First-principles data

r2SCAN on HSE06 geometries gives S on O's site next to Zr on Hf's site in monoclinic HfO2 (space group P21/c) (charge -1, spin 1/2, on the O site with 3 Hf at a mean 2.08 Å, about C1 symmetry, nucleus: S with 3 Hf at 2.37 to 3.06 Å, 1 Zr at 2.40 Å and 2 O at 2.68 to 2.70 Å, part of the defect, 2.4 Å from the atom with the most spin) a ³³S quadrupolar coupling constant C$_{Q}$ of -7.36 MHz and a site spin magnetisation (Voronoi-cell integration) of 0.019 electrons. LAK on r2SCAN geometries predicts that an O atom (bonded to 4 In; 3.80 Å from the defect) at an O vacancy (charge 0; the missing O was bonded to 2 In and 1 Ga; nearest metals Ga at 1.6 Å, In at 1.9 Å, In at 2.6 Å, Ga at 3.1 Å and In at 3.6 Å) in indium gallium oxide (amorphous, 2 In per 1 Ga) (remark: such values missed their lab check; a learned potential made the glass) has an electric quadrupole coupling constant C_Q of the O-17 nucleus of 3.63 MHz. HSE06-D3(BJ)//r2SCAN+rVV10 with a ωB97M-V cluster correction predicts that the etch step (*Si)2SiCl2 + Br(g) → (*Si)SiBrCl2 + *Si• (Br• breaking the Si-Si back bond; once the site has reacted with 1 Cl2) on Si(100)-(2×1), with one Cl on each dimer atom (1.18 nm² cell) (remark: not checked against measurements; includes the strain of a crowded layer; the path was followed in a higher electronic state; without the halogen atom's spin-orbit coupling) has an energy change from the separated reactants to the product of -1.80 eV. transition-state theory on RPBE//r2SCAN+rVV10 predicts that the etch step (*Ge)(*Si)Ge(OH)2 + H2O(g) → (*Si)Ge(OH)3 + *GeH (H2O breaking the Ge-Ge back bond; once the site has reacted with 1 H2O) on H/Si$_{0.5}$Ge$_{0.5}$(100)-(2×1) at a coverage of one H on each dimer atom (at the Ge initially bonded to O at 1.79 and 1.80 Å, Si at 2.40 Å and Ge at 2.44 Å, breaking its 2.44 Å bond, 1.22 nm² cell) (remark: r2SCAN+rVV10 missed its lab check on barriers; one random arrangement of the alloy) has a log10 of the forward rate per vacant site (s⁻¹) from the gas at a reactant partial pressure of 1 Torr and 25 °C of -22.7, a log10 of the forward rate per vacant site (s⁻¹) from the gas at a reactant partial pressure of 1 Torr and 250 °C of -12.0, a log10 of the forward rate per vacant site (s⁻¹) from the gas at a reactant partial pressure of 1 Torr and 600 °C of -6.2 and a log10(k/s⁻¹) for barrier crossing from the adsorbed state at 25 °C of -14.4. HSE06 hybrid DFT predicts that a P–H defect pair ($\mathrm{P_{N}}$–$\mathrm{H_{i}}$) in wurtzite gallium nitride (spin magnetic moments of 1 and 0 μB in charge states 0 and -1, respectively, metastable in charge state 0) (remark: one charge is never the lowest (negative U)) has a charge-state transition level (0/-) referenced to the VBM of 1.74 eV and a charge-state transition level (0/-) under the CBM of 1.47 eV. r2SCAN-D4/SMD//B3LYP-D4 gives the reaction H$_{2}$O + In(OH)$_{2}$(OInCl$_{2}$(H$_{2}$O))(H$_{2}$O) → InCl$_{2}$(OH)(H$_{2}$O) + In(OH)$_{3}$(H$_{2}$O) in water (1 M undissociated species in pure water, implicit solvent only) (remark: checked against only a few measurements) a ΔG of reaction (25 °C) of 44.8 kJ mol⁻¹. optB88-vdW//rev-vdW-DF2 gives the step in which adsorbed CH$_{2}$CHCHCH$_{2}$ and adsorbed O react to give adsorbed CH$_{2}$CHCHCH and adsorbed OH on Ir(100) (remark: not checked against measurements) a ΔE$_{rxn}$ (species adsorbed separately) of -0.24 eV. PBEsol ΔSCF on r2SCAN+rVV10 geometries predicts that a C atom (in C7H9O3Ru; bonded to H, O and 2 C; one of 2 alike) of the adsorbed product of the step O-Ru(EtCp)* + O3 → O-Ru(EtCpO3)* (earlier: Ru(EtCp)(dmpd) binds at O-H and loses dmpd as Hdmpd; dmpd = 2,4-dimethylpentadienyl) on α-cristobalite SiO2(101) with 4.9 single silanols per nm² (coverage 0.61 per nm²) (remark: not checked against measurements; the product may have lower forms) has a core-level C 1s binding-energy shift (relative to C bonded to H, 2 C and Ru in gaseous Ru(EtCp)(dmpd), C-C 1.43 Å, C-Ru 2.22 Å) of 1.95 eV. ωB97X-D3(BJ) predicts that gaseous In(CH3O)2(CH3) has an electric dipole moment of 0.69 D. r2SCAN+rVV10 predicts that the band of the C-C stretch of CH3 bonded to C (mixed with the symmetric N-C stretch of CH bonded to two C and N; the 3rd highest in wavenumber of 3 such; one mode per cell) at the reacting site after the step SiH3(NiPr2) → SiH3* + NiPr2* on bare Mo(110) surface (in-plane cell area of 1.1 nm²) (remark: not checked against measurements; the product may have lower forms) has an IR intensity per cell with the field normal to the surface of 3.1 km/mol. DFT-LDA predicts that Pca2₁ HfO$_{2}$ with 12.5% Y on cation sites and compensating vacancies on 3.12% of O sites, dopants filling adjacent cation planes perpendicular to the b axis in turn (Hf$_{28}$Y$_{4}$O$_{62}$ supercell, zero stress) (remark: not checked against measurements) has an arithmetic mean of the Voigt and Reuss bulk moduli of 221 GPa and an isotropic aggregate shear modulus, (G$_{V}$ + G$_{R}$)/2 of 100 GPa. ωB97M-V//ωB97X-D3(BJ) predicts that the gas-phase protolysis TaCp(CO)4 + PH$_{3}$ → Ta(PH$_{2}$)(CO)$_{4}$ + CpH (remark: this method missed its lab check on activation energies; the saddle lies below the separated products) has an enthalpy of the singlet transition state relative to the separated reactants at 298 K of 220.0 kJ mol⁻¹. RPBE//r2SCAN+rVV10 gives the etch step (*Ge)2(*GeH)Ge(OCH3) + H2O(g) → (*Ge)2Ge(OCH3)(OH) + *GeH2 (H2O breaking the Ge-Ge dimer bond) on hydrogen-passivated Ge(100)-2×1 surface with one hydrogen atom on each dimer atom (simulation cell of 1.28 nm²) (remark: not checked against measurements) a pre-reaction adsorption energy (negative = favorable) of -0.07 eV and an E$_{rxn}$ (product minus isolated reactants) of 0.43 eV. GGA-PBEsol predicts that the perovskite modification of NaTaO$_{3}$ (Pnma phase, (110) film biaxially strained by -2%, pseudocubic setting with a ≤ b) (remark: the same calculation in r2SCAN+rVV10 missed its lab check; r2SCAN+rVV10 missed a lab check of how strain shifts anatase's soft mode; the soft mode is very sensitive to the pseudopotentials) has a soft-mode frequency along the a axis of 82 1/cm, a soft-mode frequency along the b axis of 82 1/cm, a frequency of the soft mode polarized along c of 147 1/cm, a ratio of the soft-mode dielectric strength to the ionic permittivity along a of 0.63, a soft-mode fraction of the ionic dielectric tensor component ε$_{ion}$,bb of 0.63 and a proportion of the ionic dielectric response along c arising from the soft phonon of 0.84. binary-encounter-Bethe (BEB) theory on G0W0 levels//ωB97X-D3(BJ) gives gaseous Ga(OEt)2 (name: diethoxogallium) (remark: not checked against measurements) a total electron-impact ionization cross section at 10 eV of 0.148 Å², a total electron-impact ionization cross section at 12 eV of 0.758 Å², a total electron-impact ionization cross section at 15 eV of 2.41 Å², a total electron-impact ionization cross section at 20 eV of 6.29 Å², a total electron-impact ionization cross section at 30 eV of 12.0 Å² and a total electron-impact ionization cross section at 50 eV of 17.1 Å². RPBE gives PtSi (platinum silicide) (space group Pnma) (MnP structure with b < a < c, sheared on the (010) plane in the [001] direction, remaining stresses relaxed to zero) (remark: the same calculation in r2SCAN missed its lab check; in r2SCAN the structure is unstable, or nearly so, even before it's strained; earlier instabilities weren't tested) a theoretical shear strength at the first true-stress peak of 8.39 GPa. LAK with a full core hole on r2SCAN geometries gives an O atom (neighbours Ga at 1.83 Å (which has 4 O), Ga at 1.83 Å (4 O), Zn at 1.99 Å (4 O)) in gallium zinc oxide (amorphous, 1 Ga per 1 Zn) (pristine structure from quench run 4, 1 eV line broadening, absolute energy scale set by the measured peak of ZnO) (remark: not checked against measurements; a learned potential made the glass) a X-ray absorption cross-section σ at O K-edge peak 1 of 2 of 1.02 Mb and an O K-edge XAS peak cross-section (peak 2 of 2) of 0.82 Mb. DD-r2SCAN gives N on the O site ($\mathrm{N_{O}}$) in HfZrO$_{4}$ (HZO) (space group Pc) (O position, neighbour shell 2 Hf + 2 Zr averaging 2.19 Å, spin moment 0 μB at q = +7, 1 μB at q = +6, metastable at q = +6) (remark: it has rearranged away from the named sites; one charge is never the lowest (negative U); an unsure charge correction; a lower structure may be missing) a charge-state transition level (7+/6+) referenced to the VBM of 4.11 eV and a charge-state transition level (7+/6+) under the CBM of 2.22 eV. DD-r2SCAN predicts that a C–Mo defect pair ($\mathrm{C_{O}}$–$\mathrm{Mo_{In}}$) in bixbyite indium oxide (space group Ia$\bar{3}$) (charge-state-specific ground-state geometry) (remark: not checked against measurements) has a lowest principal value of the defect elastic dipole, q = +3, Fermi energy at the valence-band maximum (expansion positive) of 1.4 eV, an intermediate principal double-force moment of the defect (elastic dipole, positive = expansive), charge +3, Fermi level at the top of the valence band of 4.5 eV and a P$_{1}$ in the +3 charge state for E$_{F}$ = E$_{v}$ (elastic dipole principal values ordered P$_{1}$ ≥ P$_{2}$ ≥ P$_{3}$, positive for dilatation of the crystal) of 10.6 eV. ωB97M-V/C-PCM//B3LYP-D4 gives the aqueous oxidation of the Si-Si bond of SiH-Si at a corner of a ten-atom cage cut from silicon and capped with H, as on a (111) face (a cluster model of silicon) by H2O2 with F⁻ (nonconcerted oxidation, 3 additional explicit H₂O, 1 M preformed etchant complex) (remark: this method missed its lab check) a Gibbs free energy barrier at 25 °C (largest rise from the reactants or any preceding minimum) of 100.2 kJ mol⁻¹ and a log10 of the per-bond transition state theory rate in s⁻¹ at 25 °C with 1 M preformed etchant complex of -4.8. r2SCAN meta-GGA gives an In atom (bonded to 6 O; 3.67 Å from the defect) at an O vacancy (charge +2; the missing O was bonded to 4 In; nearest metals In at 2.0 Å, In at 2.2 Å, In at 2.3 Å, In at 2.3 Å and Ga at 3.4 Å) in amorphous InGaZnO_x (In/Ga/Zn molar ratio 10/1/1) (remark: not checked against measurements; a learned potential made the glass; without the cell's charged background, about 0.2 eV higher per unit of positive charge; with the core hole its sign may differ) an initial-state In 1s binding energy relative to the average for indium in the defect-free film of -0.17 eV and a defect-induced initial-state shift in the In 1s binding energy of the same atom of 0.05 eV. r2SCAN meta-GGA predicts that an O atom (bonded to 3 Ga; 3.30 Å from the defect) at an O vacancy with one H 2.9 Å away (charge -1; as H on metal; the missing O was bonded to 3 Ga; the metals nearest to the vacant site are Ga at 1.3 Å, Ga at 1.6 Å, Ga at 2.6 Å, Ga at 3.5 Å and Ga at 3.5 Å) in Ga$_{2}$O$_{3}$ in the amorphous phase (remark: not checked against measurements; a learned potential made the glass; metals trap two of the electrons; without the cell's charged background, about 0.2 eV higher per unit of positive charge; with the core hole its sign may differ) has an initial-state O 1s binding energy relative to the average for oxygen in the defect-free film of -0.54 eV and a defect-induced initial-state shift in the O 1s binding energy of the same atom of -0.68 eV. HSE06 on r2SCAN geometries predicts that a Zn atom (neighbours O at 2.02, 2.03, 2.03 and 2.17 Å; H at 1.83 Å; nearest metal Zn at 2.96 Å; 1.83 Å from the defect) at interstitial H (charge -1; as H on metal; nearest metals Zn at 1.8 Å, In at 2.0 Å, Zn at 2.6 Å, Ga at 2.8 Å and Ga at 2.9 Å) in amorphous InGaZnO_x (In/Ga/Zn molar ratio 1/3/2) (remark: such values missed their lab check; a learned potential made the glass; usually not the lowest form at this charge) has a ⁶⁷Zn NMR quadrupolar coupling parameter C_Q of -7.8 MHz and an electric field gradient asymmetry parameter of 0.27. DD-PBE0 on HSE06 geometries gives Te on P's site next to a vacancy of P in zinc-blende GaP (space group F-43m) (charge +1, spin 1/2, about C1 symmetry, nucleus: Te with 4 Ga at 2.62 to 2.89 Å, part of the defect, 4.24 Å from the atom with the most spin) (remark: this charge is never the stable one) a site spin magnetisation (Voronoi-cell integration) of 0.012 electrons. r2SCAN with a full core hole predicts that an O atom (neighbours In at 2.00 Å (which has 5 O), In at 2.05 Å (5 O), In at 2.11 Å (6 O)) in amorphous InGaZnO_x (In/Ga/Zn molar ratio 2/1/1) (pristine structure from quench run 5, 1 eV line broadening, absolute energy scale set by the measured peak of ZnO) (remark: not checked against measurements; a learned potential made the glass) has a X-ray absorption cross-section σ at O K-edge peak 1 of 2 of 0.92 Mb and an O K-edge XAS peak cross-section (peak 2 of 2) of 0.86 Mb. PBE0-D3(BJ)/SMD//B3LYP-D4 predicts that the reaction of the SiCN model cluster Si(CH$_{2}$SiH$_{3}$)(OH)$_{2}$-NHSiH$_{3}$ with OH⁻ and N(CH$_{3}$)$_{4}$⁺ in water that breaks the Si–N bond (microsolvated by 3 additional H2O, c(preassociated etchant) = 1 mol/L, associative path) (remark: this method missed its lab check) has a ΔG(separated reactants → product complex) at 25 °C of -36.8 kJ mol⁻¹. HSE06 hybrid DFT predicts that a Hf–vacancy defect pair ($\mathrm{Hf_{Al}}$–$\mathrm{V_{N}}$) in wurtzite aluminum nitride (space group P6$_{3}$mc) (charge +1, spin 1/2, about Cs symmetry, nucleus: Al with 4 N at 1.87 to 1.90 Å, 5.34 Å from the atom with the most spin, mean of 2 alike) (remark: rough, as it's sensitive to the k-mesh; the isotropic part lacks core polarization) has a smallest-magnitude principal component of A(²⁷Al) of 9.14 MHz, an intermediate-magnitude principal component of A(²⁷Al) of 9.20 MHz and a ²⁷Al principal hyperfine constant A$_{ii}$ (largest in magnitude) of 13.9 MHz. r2SCAN meta-GGA predicts that ScN (space group Fm-3m) (in tension along [110], other stresses relaxed) has a Sc-N bond length (most elongated bond of this type) under a tensile strain of 0% of 2.249 Å, a Sc-N bond length (most elongated bond of this type) under a tensile strain of 1% of 2.259 Å, a Sc-N bond length (most elongated bond of this type) under a tensile strain of 2.5% of 2.274 Å and a Sc-N bond length (most elongated bond of this type) under a tensile strain of 5% of 2.301 Å. RPBE on r2SCAN geometries gives nickel impurity atoms dissolved in HfC (hafnium carbide) (space group Fm$\bar{3}$m) (Δμ$_{i}$ ≤ 0 and vacancy E$_{f}$ ≥ 0 as the only bounds on the rich limits, no limits from other compounds) (remark: the same calculation in r2SCAN missed its lab check; this route is in doubt) an activation energy for Hf-vacancy-mediated diffusion at equilibrium under Hf-rich conditions, referenced to the most stable site of 12.33 eV and an activation energy for Hf-vacancy-mediated diffusion at equilibrium under C-rich conditions, referenced to the most stable site of 8.97 eV. RPBE//rev-vdW-DF2 predicts that the reaction Al(C2H5)(dmap)* → Al(C2H5)* + dmap* on Al/Cu-terminated η2-CuAl(001) (axes b < c < a) (dmap: 1-dimethylamino-2-propoxide) (remark: this method puts whole depositions too far uphill) has a ΔE$_{rxn}$ (species adsorbed separately) of 0.24 eV. r2SCAN meta-GGA gives an O atom (bonded to 2 In and 1 Ga; 3.12 Å from the defect) at an O vacancy holding one H (charge -1; as H on metal; the missing O was bonded to 2 In and 1 Ga; nearest metals Zn at 1.6 Å, Ga at 1.7 Å, In at 2.3 Å, In at 2.5 Å and In at 3.7 Å) in amorphous InGaZnO_x (In/Ga/Zn molar ratio 1/2/1) (remark: such values missed their lab check; a learned potential made the glass; metals trap two of the electrons, and in HSE06 such forms are almost never as stable as charge +1) an electric quadrupole coupling constant C_Q of the O-17 nucleus of 5.18 MHz and an electric field gradient asymmetry parameter of 0.37. DD-RSH-CAM predicts that Ir on Al's site in ScAl7N8 (space group Cm) (an ordered alloy, on the 2a site with 4 N neighbours at a mean 1.91 Å) (remark: spin-orbit coupling matters here, and is left out; less sure for a partly filled d or f shell; a charge may not be stable; the carriers may be the host's own) has a charge-state transition level (3+/2+) referenced to the VBM of 0.12 eV and a charge-state transition level (3+/2+) under the CBM of 5.88 eV.